- K2CdBiH [P21/m]: r²SCAN+rVV10 field gradient Vzz (H) 0.38 ×10²¹ V/m², field gradient's asymmetry (H) 0.08, quadrupole coupling size (H) 0.026 MHz, highest NQR line (H) 0.020 MHz
- NbNiTeSe [No. 53]: r²SCAN+rVV10 quadrupole coupling size (Nb) 56.9 MHz, highest NQR line (Nb) 9.40 MHz, field gradient Vzz (Te) 21.8 ×10²¹ V/m², field gradient's asymmetry (Te) 0.37, field gradient Vzz (Se) 14.2 ×10²¹ V/m², field gradient's asymmetry (Se) 0.28
- SrAg5In [I-4m2]: r2SCAN unscreened plasma energy of free electrons 4.84 eV, least unscreened plasma energy over polarisations 4.58 eV, plasmonic quality −ε1/ε2 at 633 nm 1.7, sunlight absorbed by an opaque piece 25 %, daylight through a 10 nm film 39 %, width of hyperbolic range 0.00 eV
- Zr2NbC3 [Pnma]: r2SCAN (remark: metallic, and in good metals electrons carry most of the heat) electronic thermal conductivity by Wiedemann Franz at 300 K 23 W/(m K), bulk over shear modulus 1.34, longitudinal sound speed 8.59 km/s, transverse sound speed 5.26 km/s, mean sound speed 5.80 km/s, Debye temperature 746 K, minimum lattice thermal conductivity 2.0 W/(m K)
- V3CoRu2 [P4/mmm]: r2SCAN mean Bader basin volume (V) 9.6 Å³, mean Bader basin volume (Co) 13.6 Å³, mean Bader basin volume (Ru) 17.6 Å³
- Ba2SiSe5 [Cm]: r²SCAN+rVV10 shifted to the HSE06 gap refractive index at 589 nm (at 24° from a) 2.51, refractive index at 589 nm (along b) 2.60, refractive index at 589 nm (at 65° from c) 2.68
- BaMnV2O8 [C2/m]: r²SCAN+U shifted to the HSE06 gap refractive index at 589 nm (at 19° from a) 2.15, refractive index at 589 nm (along b) 2.19, refractive index at 589 nm (at 23° from c) 2.20
- CaLaPd₂Ge₄ [No. 38]: r2SCAN electrons per atom (filled shells, La 5d) 2.1, band centre from the Fermi level (filled shells, La 5d) -2.56 eV, electrons per atom (filled shells, La 4f) 0.2, band centre from the Fermi level (filled shells, La 4f) -1.80 eV, electrons per atom (filled shells, Pd 4d) 9.2, band centre from the Fermi level (filled shells, Pd 4d) -3.84 eV
- Rb₂FeBr₄ [No. 2]: r²SCAN+U+rVV10 shifted to the HSE06 gap refractive index at 589 nm (at 15° from b) 1.74, refractive index at 589 nm (at 44° from a) 1.75, refractive index at 589 nm (at 26° from c) 1.76
- LaCuTeSe [No. 14]: r²SCAN+rVV10 electron mass (at 19° from the normal to the ab plane) 0.22 m_e, electron mass (along b) 0.46 m_e, electron mass (at 19° from a) 1.8 m_e
- Tl₃Ce₂MnSe₆ [No. 12]: r²SCAN+rVV10 formation energy -1.25 eV per atom
- LaFeRhGe₂ [No. 119]: r2SCAN resistivity times mean free path along worst axis 48.2 ×10⁻¹⁶ Ω m²